r2SCAN+rVV10 gives the S-decorated V_O near the interface between amorphous SiO2 and monolayer MoS2 (1.8 Å into the amorphous SiO2 from interface 1) (remark: one site in one model; not checked against measurements) a passivation reaction energy (negative if exothermic) exchanging atoms with orthorhombic S8 (Fermi level at mid-gap of monolayer MoS2) of -2.65 eV and a passivation reaction energy (negative if exothermic) from H2S, releasing H2 (Fermi level at mid-gap of monolayer MoS2) of -2.47 eV. HISS gives an O vacancy with added S near the interface of nitrided SiO2 on the polar faces of 4H-SiC (0.9 Å into the amorphous SiO2 from interface 1, the Si face, (0001), of 4H-SiC against nitrided SiO2) (remark: one site in one model; not checked against measurements) a passivation reaction energy (negative if exothermic) exchanging atoms with orthorhombic S8 (Fermi level at mid-gap of 4H-SiC) of -2.17 eV and a passivation reaction energy (negative if exothermic) from H2S, releasing H2 (Fermi level at mid-gap of 4H-SiC) of -1.67 eV.